According to r²SCAN + spin-orbit coupling, negative charge carriers (e⁻) in trigonal tungsten sulfoselenide (space group P-3m1, trigonal) (remark: The undoped crystal's own electrons and holes change the coefficient by 10 μV/K or more up to 10¹⁹ per cm³ at 900 K, and the second set's often at heavier doping and lower temperature too. Those values hang on the gap, and on giving electrons and holes the same relaxation time. r2SCAN usually makes a gap too narrow. HSE06 gives these bands a gap of 0.96 eV) has a thermoelectric power at 900 K and a carrier density of 1e+18 cm⁻³ of -269 μV K⁻¹, a thermoelectric power at 900 K and a carrier density of 1e+19 cm⁻³ of -406 μV K⁻¹, a thermoelectric power at 900 K and a carrier density of 1e+20 cm⁻³ of -230 μV K⁻¹ and a thermoelectric power at 900 K and a carrier density of 1e+21 cm⁻³ of -95 μV K⁻¹. According to HSE06 + spin-orbit coupling, negative charge carriers (e⁻) in orthorhombic SrCaMgSbP (space group Cmc2_1, orthorhombic) has a maximum PF/τ at 600 K with a Seebeck coefficient of at least 100 μV/K in magnitude of 12 ×10¹⁰ W/(m K² s). At the HSE06 + spin-orbit coupling level, wurtzite aluminum antimonide shows a 900 K intrinsic carrier concentration of 1.2e+16 cm^-3. According to r2SCAN, orthorhombic CsSiB3O7 (space group Pna2_1, orthorhombic) has a low-frequency dielectric constant of 5.2. According to r²SCAN + spin-orbit coupling, negative charge carriers (e⁻) in cubic ordered In0.25Al0.75As (space group P-43m, cubic) has a thermoelectric power at 900 K and a carrier density of 1e+18 cm⁻³ of -657 μV K⁻¹, a thermoelectric power at 900 K and a carrier density of 1e+19 cm⁻³ of -460 μV K⁻¹, a thermoelectric power at 900 K and a carrier density of 1e+20 cm⁻³ of -269 μV K⁻¹ and a thermoelectric power at 900 K and a carrier density of 1e+21 cm⁻³ of -117 μV K⁻¹. According to r2SCAN, TiFeRuGe (space group F-43m) (at 300 K) has a κ_lat of 24 W/m-K, a lattice thermal conductivity without isotope scattering of 28 W/m-K, a lattice thermal conductivity of a polycrystal with 100 nm grains of 16 W/m-K, a lattice heat diffusivity of 8.1 mm²/s, a volumetric heat capacity at constant volume of 2.90 MJ/(m³ K) and a mode-heat-capacity-weighted average anharmonic linewidth as a percentage of frequency of 0.25. According to r2SCAN, AgRu(SO4)2 (space group C2/m) (at 300 K) has a frequency at 50% cumulative lattice thermal conductivity for 100 nm grains of 125 cm⁻¹ and a frequency at 90% cumulative lattice thermal conductivity for 100 nm grains of 382 cm⁻¹. At the r2SCAN level, rhombohedral KRhF6 (space group R-3, rhombohedral) (remark: without LO-TO splitting) shows an ω_max(Γ) of 648 cm⁻¹.